{"formula": "IrPdB", "sg": "Fdd2", "case": "dilute Cu solute", "xc": "DFT-r2SCAN", "remark": "it replaces Pd", "solution energy E_sol at solute saturation [eV]": -0.16, "volume change of the host lattice [Å³ per solute atom]": -2.0}
{"formula": "BaSr2GaO4F", "sg": "I4/mcm", "case": "La on the Sr site, in the growth regime where the defect forms most readily", "xc": "r²SCAN with HSE06 band edges", "formation energy at the VBM for charge state +1 [eV]": -3.05, "formation energy at the VBM for charge state -1 [eV]": 7.31}
{"formula": "α-ZnP2O6", "sg": "C2/c", "case": "S on the O site, 8f position, fractional coordinates 0.12, 0.07, 0.66, synthesis conditions most favouring the defect", "xc": "r²SCAN with HSE06 band edges", "remark": "further charges may be stable", "defect formation enthalpy with the Fermi energy at midgap [eV]": 1.08}
{"formula": "cubic AlSb", "case": "Al self-interstitial", "xc": "DFT-HSE06", "(+1/0) level relative to the valence band maximum [eV]": 1.73, "(+1/0) level's depth below the conduction band minimum [eV]": 0.04}
{"formula": "MgZn7O8", "sg": "P3m1", "case": "(11-20) surface, ending in half a plane of Zn4O4 over MgZn3O4, from the bulk band edges", "xc": "DFT-r2SCAN", "conduction band minimum below the vacuum level [eV]": 4.72}
{"formula": "Bi4V2O11", "sg": "Cm", "case": "vacancy on the O sublattice, 2a (0.92, 0, 0.75)", "xc": "r²SCAN with HSE06 band edges", "remark": "further charges may be stable; The perfect crystal gains by a distortion that a defect or a carrier set off in another calculation, so it is probably unstable at 0 K, and these numbers are for the undistorted form", "number of unpaired spins in charge state +2": 0.00, "number of unpaired spins in charge state +1": 1}
{"formula": "Ta2Sb2S7", "sg": "Imm2", "case": "H in an interstitial position", "xc": "DD-RSH-CAM", "remark": "further charges may be stable", "(+1/-1) level relative to the valence band maximum [eV]": 0.65, "(+1/-1) level's depth below the conduction band minimum [eV]": 0.02}
{"formula": "3R-CuInO2", "case": "vanadium on the Cu site", "xc": "r²SCAN with HSE06 band edges", "remark": "further charges may be stable", "ZPL (e⁻ capture at q = +2) [eV]": 1.17, "E_rel (e⁻ capture at q = +2) [eV]": 0.34, "average phonon energy ⟨ħω⟩ for electron trapping at a defect of charge +2 [meV]": 53, "lower-bound estimate of the Huang–Rhys parameter S for electron trapping in charge state +2": 6.4, "classical barrier for nonradiative electron capture in the +2 charge state [eV]": 0.52, "PL peak position for radiative electron capture by the +2 charge state [eV]": 0.84}